Computed values

compound  symmetry  system  theory  remark  result  expt.
Hf3Ti2Se9Te  P3m1  at 4.5 GPa  r2SCAN+rVV10  -  DOS near E_F (about ±0.4 eV) 0.215 states/eV per atom  -
Sc9In2GaN3  P-3m1  on the lattice of Ti9In2GaN3  DFT-LDA  -  DOS near E_F (about ±0.4 eV) 0.362 states/eV per atom  -
Zr2Zn3Ga  Fmmm  -  DFT-LDA  -  DOS near E_F (about ±0.4 eV) 0.530 states/eV per atom  -
D022 VPt3  I4/mmm  spins ferromagnetic  TM  -  DOS near E_F (about ±0.4 eV) 0.895 states/eV per atom; spin polarisation in the vicinity of the Fermi level 26.10 %; largest local magnetic moment (spin contribution) 0.710 μB  VPt3 (phase not stated): ordered moment = 1 μB (for V, 1.7 K, atomically ordered)
Ti2ZrMoS8  P2/m  on the lattice of Ti2ZrMoSe8  DFT-LDA  -  DOS near E_F (about ±0.4 eV) 0.502 states/eV per atom; spin polarisation in the vicinity of the Fermi level 8.95 %; largest local magnetic moment (spin contribution) 0.777 μB  -
Y6As2Sb3Bi  C2/m  -  DFT (r2SCAN)  -  DOS near E_F (about ±0.4 eV) 0.114 states/eV per atom  -
MgIn2ZnSn2  Ibam  -  DFT-LDA  -  DOS near E_F (about ±0.4 eV) 0.398 states/eV per atom  -
GaAl5N5Sb  P3m1  +0.75% biaxial strain in the (0001) plane  BEEF-vdW  -  DOS near E_F (about ±0.4 eV) 0.098 states/eV per atom  -
TiIr2  I41/amd  on the lattice of TiCo2  DFT (PBEsol)  -  DOS near E_F (about ±0.4 eV) 0.478 states/eV per atom  -
V11Ir  Immm  -  DFT-LDA  -  DOS near E_F (about ±0.4 eV) 1.253 states/eV per atom  -
NbZrN2  C2/m  -  DFT (PBEsol)  -  DOS near E_F (about ±0.4 eV) 0.390 states/eV per atom  -
InAl2B5N8  P3m1  -  optB86b-vdW  -  DOS near E_F (about ±0.4 eV) 0.197 states/eV per atom  -
V10Si6C  P-31m  -  DFT (PBEsol)  -  DOS near E_F (about ±0.4 eV) 0.697 states/eV per atom  -
AgSb2F12 (silver(II) hexafluoroantimonate)  P-1  +1.6% biaxial strain in the (001) plane  DFT-LDA  doubtful: the average over energy may be far from the value at the Fermi level itself, and can even change the other way  DOS near E_F (about ±0.4 eV) 0.256 states/eV per atom  -
WSiO4  Pmmm  Pmm2 order with 50% unlike pairs  MVS  -  DOS near E_F (about ±0.4 eV) 0.246 states/eV per atom  -
Ga7N5P2  R3m  -  DFT (r2SCAN)  -  DOS near E_F (about ±0.4 eV) 0.050 states/eV per atom  -